Computed values

[MACE-MPA-0 (machine-learned potential)] W2CoNi [Pmmm]: Hill-averaged shear modulus GH = 104.8 GPa, VRH-averaged elastic modulus E = 281.0 GPa, Poisson's ratio from the Hill-averaged bulk and shear moduli = 0.341, polycrystalline longitudinal sound velocity = 5.343 km/s, aggregate shear-wave velocity VS = 2.624 km/s, Debye temperature from elastic constants = 370.8 K
[DFT-LDA] CdZn5S5O [P3m1]: Hill-averaged shear modulus GH = 21.27 GPa, VRH-averaged elastic modulus E = 58.96 GPa, elastic constant C11 = 106.9 GPa, elastic constant C12 = 80.93 GPa, elastic constant C13 = 59.80 GPa, elastic constant C33 = 165.0 GPa
[PET-MAD-S 1.6 (machine-learned potential)] Ge3Sn2SiN8 [Pm]: Hill-averaged shear modulus GH = 60.35 GPa, VRH-averaged elastic modulus E = 161.8 GPa, highest zone-center phonon frequency of the computed cell = 945.8 1/cm, alloy formation enthalpy from the Pm parent compounds Ge₃Si₃N₈ and Ge₃Sn₃N₈ = 15.83 meV atom⁻¹
[SevenNet-0 (machine-learned potential)] Li₂GaPTe [P4/mmm]: Hill-averaged shear modulus GH = 18.07 GPa, VRH-averaged elastic modulus E = 47.44 GPa, elastic constant C11 = 89.44 GPa, elastic constant C12 = 46.27 GPa, elastic constant C13 = 16.16 GPa, elastic constant C33 = 60.85 GPa
[MACE-MPA-0 (machine-learned potential)] ordered Sn₀.₀₆₂₅Si₀.₄₃₇₅Ge₀.₅ [F-43m]: Hill-averaged shear modulus GH = 37.02 GPa, VRH-averaged elastic modulus E = 94.42 GPa, elastic constant C11 = 106.1 GPa, elastic constant C12 = 52.06 GPa, elastic constant C44 = 45.70 GPa, Poisson's ratio from the Hill-averaged bulk and shear moduli = 0.275
[MACE-MPA-0 (machine-learned potential)] KNaSb₂O₆ [R3]: Hill-averaged shear modulus GH = 30.11 GPa, VRH-averaged elastic modulus E = 75.39 GPa, highest zone-center phonon frequency of the computed cell = 633.8 1/cm, alloy formation enthalpy from the R-3 parent compounds NaSbO₃ and KSbO₃ = 19.1 meV atom⁻¹, Poisson's ratio from the Hill-averaged bulk and shear moduli = 0.252, polycrystalline longitudinal sound velocity = 4.525 km/s
[PET-MAD-S 1.6+D3(BJ) (machine-learned potential)] Bi₂Sb₂Se₃TeS₂ [Cm]: Hill-averaged shear modulus GH = 18.40 GPa, VRH-averaged elastic modulus E = 46.62 GPa, highest zone-center phonon frequency of the computed cell = 241.4 1/cm, alloy formation enthalpy from the Cm parent compounds Bi₂Sb₂Se₃Te₃ and Bi₂Sb₂Se₃S₃ = 33.94 meV atom⁻¹
[Stillinger-Weber (force field)] Cd₄Zn₂Te₅S [P1]: Hill-averaged shear modulus GH = 22.38 GPa, VRH-averaged elastic modulus E = 58.59 GPa, highest zone-center phonon frequency of the computed cell = 401.9 1/cm, alloy formation enthalpy from the C2 parent compounds Cd₂ZnTe₃ and Cd₂ZnS₃ = 17.09 meV atom⁻¹, Poisson's ratio from the Hill-averaged bulk and shear moduli = 0.309, polycrystalline longitudinal sound velocity = 3.765 km/s
[MACE-MPA-0 (machine-learned potential)] HfZrCN [Pmn2₁]: Hill-averaged shear modulus GH = 147.5 GPa, VRH-averaged elastic modulus E = 370.3 GPa
[PET-OMat-S (machine-learned potential)] molybdenum tetraboride [Immm]: Hill-averaged shear modulus GH = 221.9 GPa, VRH-averaged elastic modulus E = 513.0 GPa
[PET-MAD-S 1.6 (machine-learned potential)] Sr2Pd3AuGe4 [C222]: Hill-averaged shear modulus GH = 30.73 GPa, VRH-averaged elastic modulus E = 81.48 GPa, highest zone-center phonon frequency of the computed cell = 191.3 1/cm, alloy formation enthalpy from the I4/mmm parent compounds SrPd₂Ge₂ and SrAu₂Ge₂ = -0.694 meV atom⁻¹, Poisson's ratio from the Hill-averaged bulk and shear moduli = 0.326, polycrystalline longitudinal sound velocity = 3.834 km/s
[DFT (PBEsol)] spinel cadmium chromium selenide [Fd-3m]: Hill-averaged shear modulus GH = 25.77 GPa, VRH-averaged elastic modulus E = 69.45 GPa, elastic constant C11 = 98.95 GPa, elastic constant C12 = 64.32 GPa, elastic constant C44 = 33.64 GPa, largest local spin magnetic moment μ_spin = 2.796 μB